EV93 predicts that O₅SeTiZr in No. 6 has a DOS within ~0.4 eV of EF of 0.258 states/eV per atom, a spin polarization P close to the Fermi level of 24.81 % and a maximum site-projected spin moment of 0.070 μ_B. r2SCAN predicts that ordered GaP₀.₂₅As₀.₅Sb₀.₂₅ in No. 115 has a unit cell dimension a of 4.053 angstrom, a cell length c of 11.46 angstrom, a ρ_calc of 5.132 g/cm^3, a mean nearest-neighbor separation of 2.460 angstrom and an average distance from Sb to its 4 nearest neighbors of 2.593 angstrom. LDA gives CaLaAl2Si2 in C2/m an average volume per atom of 21.4 Å3/atom. r²SCAN+rVV10 gives a Ge_In center (site 2 of 2) in Al₂As₅BIn₂ in No. 160 (1/8 substitution) a calculated E_LUMO − E_HOMO of 0.000 eV. DSH gives a neutral Y vacancy (site 1 of 4) in Y6ScAlN8 in P2/m (32-atom cell) (remark: doubtful) a net spin magnetization integrated over the cell of 3 μ_B. r2SCAN predicts that the (001) surface of intermetallic YCu₄ in No. 139 (4.4 Å thick layer) has a calculated bandgap energy of 0.00 eV. PBEsol gives K₂HfH₆ (potassium hafnium hydride) in No. 189 a lowest Γ-point phonon frequency excluding acoustic modes (imaginary reported as negative) of 85.21 1/cm. r2SCAN predicts that the (110) surface of intermetallic PtNiAl₂ in No. 225 (10.5 Å thick layer) has an electron work function of 4.84 eV. r²SCAN+D3(BJ)-ATM predicts that the (100) surface of intermetallic SrPd₂ZnAl in No. 119 (4.2 Å thick layer) has a DOS within ~0.2 eV of EF of 0.309 states/eV per atom. PBEsol gives a P_O center (6-fold site) in 12R-Ba₄CeMn₃O₁₂ (1/36 substitution) (remark: not the ground state) a maximum site-projected spin moment of 2.315 μ_B. B3LYP gives ordered In₀.₄Al₀.₆As₀.₆Sb₀.₄ in No. 44 a calculated largest energy gap near the Fermi level of 1.432 eV and a calculated E_LUMO − E_HOMO of 1.432 eV. optB88-vdW predicts that the (11-20) surface of Cu3Al4 in R-3m (7.0 Å film) has a DOS within ~0.2 eV of EF of 0.417 states/eV per atom.